First-principles data

| compound | system | theory | remark | result |
|---|---|---|---|---|
| *N(CH$_3$)$_2$ → *CH$_3$NCH$_2$ + *H over W(110) | - | rev-vdW-DF2 | this method missed its lab check | E$_{TS}$ − E$_{IS}$, with the adsorbed reactant as initial state 0.49 eV |
| the reaction AlCl2F* → AlClF* + Cl* on Al/Rh-terminated RhAl(110) | - | rev-vdW-DF2 | this method missed its lab check; the saddle has no imaginary mode on a rigid slab | E$_{TS}$ − E$_{IS}$, with the adsorbed reactant as initial state 0.12 eV; transition-state energy relative to the gas-phase reactant -1.93 eV |
| CCCC(a) → 2 C2(a) over the Al/Sc-terminated Al$_3$Sc(111) facet | - | RPBE//rev-vdW-DF2 | - | E$_{TS}$ − E$_{IS}$, with the adsorbed reactant as initial state 1.11 eV |
| CCO* → CO* + C* on Mo(321) | - | r2SCAN+rVV10//rev-vdW-DF2 | the same calculation in rev-vdW-DF2 missed its lab check | E$_{TS}$ − E$_{IS}$, with the adsorbed reactant as initial state 0.98 eV |
| reaction Ru(acac)2(CO)2* → Ru(CH3C(O)CHC(CH2)O)(acac)(CO)2* + H* on Ru(0001) | acac: acetylacetonate | r2SCAN+rVV10//rev-vdW-DF2 | the same calculation in rev-vdW-DF2 missed its lab check | E$_{TS}$ − E$_{IS}$, with the adsorbed reactant as initial state 0.05 eV; transition-state energy relative to the gas-phase reactant -3.65 eV |
| the reaction cyclo[C(CH3)CH2CH2CHCH]* → MeCpH* + H* on Rh(111) | MeCpH: 1-methylcyclopentadiene | optB88-vdW//rev-vdW-DF2 | the same calculation in rev-vdW-DF2 missed its lab check; the saddle is mainly another motion than the bond's breaking | E$_{TS}$ − E$_{IS}$, with the adsorbed reactant as initial state 0.38 eV |
| PF$_3$(ads) → PF$_2$(ads) + F(ads) on NiAl(110) with mixed Al/Ni termination | - | r2SCAN+rVV10//rev-vdW-DF2 | the same calculation in rev-vdW-DF2 missed its lab check | E$_{TS}$ − E$_{IS}$, with the adsorbed reactant as initial state 0.84 eV; transition-state energy relative to the gas-phase reactant -0.55 eV |
| Ni(CH$_2$CHCH$_2$)_ads → Ni(CH$_2$CCH$_2$)_ads + H_ads on silicon-terminated NiSi$_2$(111) | - | r2SCAN+rVV10//rev-vdW-DF2 | the same calculation in rev-vdW-DF2 missed its lab check; the barrier may be too low, as DFT didn't follow the whole path | E$_{TS}$ − E$_{IS}$, with the adsorbed reactant as initial state 1.83 eV |
| the reaction cyclo[CH(SiH3)CHCHCHCH]* → (Cp)* + SiH3* on Si-terminated Mo3Si(110) | - | r2SCAN+rVV10//rev-vdW-DF2 | the same calculation in rev-vdW-DF2 missed its lab check | E$_{TS}$ − E$_{IS}$, with the adsorbed reactant as initial state 0.35 eV; transition-state energy relative to the gas-phase reactant -1.81 eV |
| the reaction Ta(N(CH3)2)(NH3)* → Ta(N(CH3)2)* + NH3* on N-terminated ε-TaN(10-11) | - | r2SCAN+rVV10//rev-vdW-DF2 | the same calculation in rev-vdW-DF2 missed its lab check | E$_{TS}$ − E$_{IS}$, with the adsorbed reactant as initial state 0.79 eV |
| *CHOH → *COH + *H over Cu(111) | - | r2SCAN+rVV10//rev-vdW-DF2 | the same calculation in rev-vdW-DF2 missed its lab check | E$_{TS}$ − E$_{IS}$, with the adsorbed reactant as initial state 0.68 eV |
| the reaction HN(CH3)2* → N(CH3)2* + H* on Ir(111) | - | RPBE//rev-vdW-DF2 | - | E$_{TS}$ − E$_{IS}$, with the adsorbed reactant as initial state 1.18 eV; transition-state energy relative to the gas-phase reactant 0.64 eV |
| the reaction CCN* → CN* + C* on Al-terminated θ-CuAl2(001) | - | r2SCAN+rVV10//rev-vdW-DF2 | the same calculation in rev-vdW-DF2 missed its lab check; the surface itself rearranges | E$_{TS}$ − E$_{IS}$, with the adsorbed reactant as initial state 2.04 eV |
| the reaction SiHN(CH3)2* → N(CH3)2* + SiH* on Si/Ti-terminated C54-TiSi2(131) (axes a < b < c) | - | optB88-vdW//rev-vdW-DF2 | the same calculation in rev-vdW-DF2 missed its lab check | E$_{TS}$ − E$_{IS}$, with the adsorbed reactant as initial state 0.24 eV |
| reaction Ru(dmbd)(CO)* → Ru(dmbd)* + CO* on Al-terminated RuAl(100) | dmbd: 2,3-dimethylbutadiene | RPBE//rev-vdW-DF2 | - | E$_{TS}$ − E$_{IS}$, with the adsorbed reactant as initial state 2.02 eV |
| CH$_3$N(C)CH$_3$(ads) → CH$_3$N(C)CH$_2$(ads) + H(ads) on CoAl(110) with mixed Al/Co termination | - | optB88-vdW//rev-vdW-DF2 | the same calculation in rev-vdW-DF2 missed its lab check | E$_{TS}$ − E$_{IS}$, with the adsorbed reactant as initial state 1.49 eV |
| SiH$_2$Cl_ads → SiHCl_ads + H_ads on silicon-terminated NbSi$_2$(10-12) | - | optB88-vdW//rev-vdW-DF2 | the same calculation in rev-vdW-DF2 missed its lab check | E$_{TS}$ − E$_{IS}$, with the adsorbed reactant as initial state 0.16 eV |
| reaction Ti(CH3CH(CH3)O)4(NH)* → Ti(CH3CH(CH3)O)3(NH)* + CH3CH(CH3)O* on N/Ti-terminated TiN(100) | - | RPBE//rev-vdW-DF2 | - | E$_{TS}$ − E$_{IS}$, with the adsorbed reactant as initial state 0.83 eV |
| HF(a) → F(a) + H(a) dissociation step on the Si/Ti-terminated Ti$_5$Si$_3$(0001) facet | - | optB88-vdW//rev-vdW-DF2 | the same calculation in rev-vdW-DF2 missed its lab check; the program warned about an electronic state | E$_{TS}$ − E$_{IS}$, with the adsorbed reactant as initial state 0.02 eV; transition-state energy relative to the gas-phase reactant -0.53 eV |
| CH$_3$C(CH$_2$)(CH$_3$)N_ads → CH$_3$C(CH$_2$)CH$_3$_ads + N_ads on silicon-terminated Mo$_5$Si$_3$(110) | - | RPBE//rev-vdW-DF2 | - | E$_{TS}$ − E$_{IS}$, with the adsorbed reactant as initial state 0.77 eV |
| splitting of cyclo[CH(SiCl$_2$)CHCHCHCH] into cyclo[CH(SiCl)CHCHCHCH] and atomic chlorine on silicon-terminated PtSi(011) (all species adsorbed, axes b < a < c) | - | optB88-vdW//rev-vdW-DF2 | the same calculation in rev-vdW-DF2 missed its lab check | E$_{TS}$ − E$_{IS}$, with the adsorbed reactant as initial state 0.52 eV |
| the reaction SiHOC(CH3)(CHC(CH3)(O))* → acac* + SiH* on Ni/Si-terminated NiSi(111) | acac: acetylacetonate | r2SCAN+rVV10//rev-vdW-DF2 | the same calculation in rev-vdW-DF2 missed its lab check | E$_{TS}$ − E$_{IS}$, with the adsorbed reactant as initial state 0.52 eV |
| CHC(ads) → C2(ads) + H(ads) on CoSi$_2$(110) with mixed Co/Si termination | - | r2SCAN+rVV10//rev-vdW-DF2 | the same calculation in rev-vdW-DF2 missed its lab check | E$_{TS}$ − E$_{IS}$, with the adsorbed reactant as initial state 1.40 eV |
| RuCl2(CO)(a) → RuCl2(a) + CO(a) on the (110) face of CsCl-prototype RuSi terminated by both Ru and Si | - | r2SCAN+rVV10//rev-vdW-DF2 | the same calculation in rev-vdW-DF2 missed its lab check | E$_{TS}$ − E$_{IS}$, with the adsorbed reactant as initial state 1.16 eV |